First-principles data

Task: estimate the BEEF-vdW on rescaled rev-vdW-DF2 geometries result for outward diffusion of O at the Si-terminated IrSi(011) surface (axes b < a < c, 1.3 O atoms/nm², from its most stable site 2.15 to 4.3 Å deep to that up to 2.15 Å deep) (remark: not checked against measurements; a whole plane shifted sideways, so it may depend on the slab's size).
Answer: effective barrier for the overall process, ZPE not included 0.43 eV

Task: estimate the r²SCAN+rVV10 result for the reaction Si-O + HF → Si-F + H-O of one molecule with one Si-O bond in fluorosilicate glass (SiOF) with 7% F (modelled as Si36F8O68) (lowest found in a search over such bonds) (remark: barely checked against measurements; the glass is a bond-switching model; probably about 0.2 eV too low, to judge by coupled cluster on molecules; the attacked bond doesn't fully break).
Answer: TS energy (relative to the isolated molecule and bare glass) 0.57 eV

Task: estimate the r²SCAN+rVV10 result for the reaction Ru(tmm)(CO)3 → Ru(tmm)(CO)2* + CO* (Ru(tmm)(CO)3 = tricarbonyl(trimethylenemethane)ruthenium) at a full inhibitor layer of 1,2,4-triazole (bound by triazole → C2H2N3* + ½ H2; 5.6 per nm²), less one molecule per cell, on bare TiN(100) (1.78 nm² cell) (remark: not checked against measurements; a higher saddle may lie on the way; an unconfirmed saddle; its electronic state is in doubt).
Answer: transition-state energy relative to the separated reactants 1.01 eV, ETS − EIS, with the adsorbed state as initial state (IS) 1.98 eV and shift of the transition-state energy by the inhibitor, inhibited less uninhibited surface, each at its best site 1.78 eV

Task: estimate the ωB97M-V//r²SCAN+rVV10 result for SiH3(NMe2) adsorbed on hydroxylated rutile SnO2(110), with 4.7 terminal OH and 4.7 bridging OH per nm² (coverage 0.78 per nm², intact) (remark: not checked against measurements; depends on the slab's thickness).
Answer: binding energy to the surface (negative if bound) -0.66 eV

Q: What does r²SCAN+rVV10 give for wurtzite GaN with Ca on 12.5% of the cation sites and Hf on 12.5% of the cation sites (stress-free, one quasi-random Ga36Ca6Hf6N48 cell)?
A: The CN_eff(N) is 3.7 and the d_mean(N), bond length is 1.980 Å.

Task: estimate the ωB97M-V//ωB97X-D3(BJ) result for electron-impact ion-pair formation from gas-phase Fe(O₂CH)₂ yielding Fe(O₂CH)⁺ and O₂CH⁻ (remark: not checked against measurements).
Answer: thermochemical onset at 0 K 8.91 eV

Task: estimate the rev-vdW-DF2 result for the reaction Ru(EtCp)2* → Ru(cyclo[C(CHCH3)CHCHCHCH])(EtCp)* + H* on Ru(0001) precovered with 7.5 NH per nm² (1.59 nm² cell) (remark: this method missed its lab check on clean surfaces' barriers; any barrier to entering the layer is left out).
Answer: transition-state energy referenced to the vapor-phase reactant 0.08 eV

Task: estimate the PBEsol result for Ca+Ta co-substituted ZrO₂ with the tetragonal P42/nmc structure (cation-site fractions: 3.12% Ca, 6.25% Ta) (zero pressure, one Zr₂₉Ta₂CaO₆₄ SQS) (remark: the same calculation in r2SCAN+rVV10 missed its lab check).
Answer: mean static relative permittivity at constant strain 52.6, ε_min^S (static, smallest principal value) 22.3, intermediate principal value of the clamped static dielectric tensor 60.8 and maximum principal value of the clamped static dielectric tensor (constant strain) 74.7

Task: estimate the r²SCAN result for cubic InP in F4̄3m (relaxed [100] tensile loading at a fixed hydrostatic pressure of −2 GPa, stress and strain measured from equilibrium at that pressure).
Answer: true stress at 1% tensile strain 0.62 GPa, true stress at 2.5% tensile strain 1.57 GPa, true stress at 5% tensile strain 3.27 GPa, true stress at 7.5% tensile strain 5.03 GPa, true stress at 10% tensile strain 6.87 GPa and true stress at 12.5% tensile strain 8.70 GPa

Q: What does LAK on r²SCAN geometries give for an O atom (bonded to 4 In at 2.16 to 2.21 Å) in amorphous InGaZnO4 of low density (5.53 g/cm³) (defect-free, quenched sample 4) (remark: such values missed their lab check; a learned potential made the glass)?
A: The C_Q (e²qQ/h) of ¹⁷O is 2.18 MHz.

Q: What does optB88-vdW//r²SCAN+rVV10 give for the reaction MoO2Cl2 → MoO2Cl* + Cl* at a full inhibitor layer of 3-hexyne (bound by hexyne → C6H9* + ½ H2; 3.3 per nm²), less one molecule per cell, on clean (110) surface of molybdenum (1.54 nm² supercell) (remark: not checked against measurements; other bonds change too)?
A: The reaction energy to the adsorbed products, relative to the separated reactants is -4.07 eV.

Task: estimate the optB88-vdW//rev-vdW-DF2 result for Al(CH₃CH(CH₂)CH₃) adsorbed on Al/Co-terminated CoAl(110) (remark: the same calculation in rev-vdW-DF2 missed its lab check).
Answer: formation energy relative to Al(s), CH₄(g) and H₂(g) 0.75 eV

Task: estimate the r²SCAN-D4//ωB97X-D3(BJ) result for the gas-phase ion-pair formation e⁻ + PtCl(CO) → Pt(CO)⁺ + Cl⁻ + e⁻ (remark: not checked against measurements).
Answer: thermochemical onset at 0 K 9.06 eV

Q: What does r²SCAN on r²SCAN+rVV10 geometries give for a Cl atom (in Cl4W; bonded to W; one of 2 alike) of reacted WCl6 (split into Cl4W (on Al and Ru) and 2 × Cl (on Al and Ru)) on clean (110) surface of RuAl (at a coverage of 1.00/nm²) (remark: other products may be lower)?
A: The ground-state partial charge on Cl from Bader analysis is -0.49 e, the Bader charge on core-ionised Cl, counting the hole's positive charge is 0.03 e, the core-hole-induced increase in the adsorbate's Bader electron count (overestimates CT) is 0.88 and the difference between the highest and lowest initial-state Cl 2p3/2 shifts of like atoms is 0.07 eV.

Task: estimate the r²SCAN result for an O atom (bonded to 3 Ga; 3.01 Å from the defect) at interstitial H (charge -1; as H on metal; nearest metals In at 1.8 Å, In at 2.6 Å, In at 3.2 Å, In at 3.4 Å and Ga at 3.4 Å) in amorphous InGaZnO_x (In/Ga/Zn molar ratio 1/2/1) (remark: such values missed their lab check; a learned potential made the glass; usually not the lowest form at this charge).
Answer: C_Q (e²qQ/h) of ¹⁷O 6.00 MHz and EFG tensor asymmetry 0.26

Task: estimate the r²SCAN-D4//ωB97X-D3(BJ) result for the dissociative attachment process e + InHI → H⁻ + InI in the gas phase (remark: not checked against measurements).
Answer: thermochemical onset at 0 K 0.32 eV